With LDA, we obtain for a (10-10) slab of Cu3Ni3Ti2 (R32) (thickness t = 3.9 Å) a density of states within about 0.2 eV of the Fermi level of 0.776 states/eV per atom.